Calculated properties

Q: What does r2SCAN give for GaPt6Mn (space group #123)?
A: The mean atomic volume is 15 Å³/atom.

Task: estimate the r2SCAN+rVV10 result for InYbCsSe3 (space group #63).
Answer: mean atomic volume 32 Å³/atom

Task: estimate the r2SCAN result for ZnCm2Po2O6(SO4)2 (space group #2).
Answer: mean atomic volume 14 Å³/atom

Q: What does r2SCAN+rVV10 give for BeHI (space group Cmc21)?
A: The mean atomic volume is 20 Å³/atom.

Q: What does r2SCAN give for Rh2MnK2S6 (space group #12)?
A: The mean atomic volume is 21 Å³/atom.

Q: What does r2SCAN+rVV10 give for NbAg2LiSe4 (space group #111)?
A: The mean atomic volume is 29 Å³/atom.

Q: What does r2SCAN+rVV10 give for HfAg2RbCsTe4 (space group #3)?
A: The mean atomic volume is 35 Å³/atom.

Q: What does r2SCAN+rVV10 give for AgRbCs2Cl4 (space group #63)?
A: The mean atomic volume is 36 Å³/atom.